crystal, space group, case, method, remark, result
Si-I, -, "complex of an Au substitutional and a N substitutional (Au_Si–N_Si), charge -1, spin 1/2, about Cs symmetry, nucleus: Si with 4 Si at 2.31 to 2.36 Å, 3.83 Å from the atom with the most spin, mean of 2 alike", DD-PBE0 on HSE06 geometries, -, integrated spin magnetization in the atom's Voronoi volume 0.019 electrons
beta-Si3N4, -, "Si self-interstitial (Si_i), charge -1, spin 1/2, about Cs symmetry, nucleus: Si with 1 N at 2.08 Å and 1 Si at 2.28 Å, part of the defect and with the most spin", DD-PBE0 on HSE06 geometries, -, integrated spin magnetization in the atom's Voronoi volume 0.649 electrons
4H-SiC, -, "complex of a missing Si atom and an interstitial H atom (v_Si–H_i), 4H polytype, charge -1, spin 1, on the hexagonal site of Si, about C3v symmetry, nucleus: C with 3 Si at 1.83 Å, with the most spin, mean of 3 alike", r2SCAN on HSE06 geometries, -, integrated spin magnetization in the atom's Voronoi volume 0.516 electrons
monoclinic HfO2, -, "interstitial Fe atom (Fe_i), charge -1, spin 1/2, about C1 symmetry, nucleus: Fe with 4 O at 1.95 to 2.20 Å and 5 Hf at 2.55 to 2.74 Å, part of the defect and with the most spin", PBEsol on HSE06 geometries, -, integrated spin magnetization in the atom's Voronoi volume 1.177 electrons
α-quartz SiO2, P3221, "N on O's site next to interstitial F, charge +1, spin 1/2, about C1 symmetry, nucleus: F with 1 N at 1.33 Å, part of the defect, 1.33 Å from the atom with the most spin", r2SCAN on HSE06 geometries, -, integrated spin magnetization in the atom's Voronoi volume 0.149 electrons
α-Al2O3, R-3c, "Ge on Al's site next to a vacancy of O, charge -2, spin 1/2, about C1 symmetry, nucleus: Ge with 2 O at 2.13 to 2.41 Å and 2 Al at 2.34 to 2.36 Å, part of the defect and with the most spin", HSE06 hybrid DFT, -, integrated spin magnetization in the atom's Voronoi volume 0.512 electrons; site-projected net spin of s character (PAW sphere) 0.124 electrons; PAW-sphere p spin population of the atom 0.263 electrons
zinc-blende SiGe, -, "complex of a P substitutional on Si and a missing Si atom (P_Si–v_Si), an ordered alloy, charge 0, spin 1/2, about C1 symmetry, nucleus: Si with 4 Ge at 2.40 to 2.41 Å, 2.4 Å from the atom with the most spin", r2SCAN on HSE06 geometries, the ground state is unsure, integrated spin magnetization in the atom's Voronoi volume 0.041 electrons